{"compound": "gaseous RuF(CO)3", "system": "name: tricarbonylfluororuthenium", "method": "ωB97X-D3(BJ)", "∠(C–Ru–F)_max [°]": 180}